First-principles data

r2SCAN+rVV10 gives one He atom in non-crystalline As2Se3 (bottleneck of one cell, d(center–nearest atom) = 1.68 Å in the unperturbed host, guest–host d_min = 2.70 Å for He···As) (remark: a learned potential made the glass; a lower path may be missing) a hop length d over the migration barrier of 5.9 Å, a largest shift in position of a glass atom from before to after the hop of 0.7 Å, a single-hop migration barrier from the shallower site (coarser settings) of 0.25 eV and a ΔE‡ for that one hop from the deeper to the shallower site (coarser settings) of 0.40 eV. r2SCAN+rVV10 gives one triplet O2 molecule in non-crystalline La2Si2O7 (at one cell's bottleneck, in a ring of 4 La and 4 O atoms, centred 1.38 Å from the nearest atom of the undisturbed glass, closest contact O to O 2.40 Å) (remark: a learned potential made the glass; bonds of the glass change; the search can miss sites where the gas takes an electron or reacts) a hop length d over the migration barrier of 5.6 Å, a largest shift in position of a glass atom from before to after the hop of 0.6 Å, a single-hop migration barrier from the shallower site (coarser settings) of 0.63 eV and a ΔE‡ for that one hop from the deeper to the shallower site (coarser settings) of 1.16 eV. r2SCAN+rVV10 predicts that one He atom in non-crystalline In2O3 (at one cell's bottleneck, in a ring of 4 In and 4 O atoms, centred 1.68 Å from the nearest atom of the undisturbed glass, closest contact He to O 2.03 Å) (remark: a learned potential made the glass; a lower path may be missing) has a hop length d over the migration barrier of 3.8 Å, a largest shift in position of a glass atom from before to after the hop of 0.4 Å, a single-hop migration barrier from the shallower site (coarser settings) of 0.79 eV and a ΔE‡ for that one hop from the deeper to the shallower site (coarser settings) of 1.34 eV.